DFT results

Formula; Case; Method; net Bader charge on the reacting Y atom at the saddle point [e]; net Bader charge on the reacting F atom at the saddle point [e]; net Bader charge on the reacting Si atom at the saddle point [e]; net Bader charge on the reacting C atom at the saddle point [e]
fluorinated (111) facet of bixbyite Y2O3 carrying 3.1 F per square nanometre; ligand transfer F* + Si(CH3)4 → CH3* + SiF(CH3)3, which hands CH3 to a top Y atom (originally bonded to 3 O and 3 F), lateral cell area of 1.94 nm²; r²SCAN+rVV10; 2.19; -0.92; 2.98; -0.44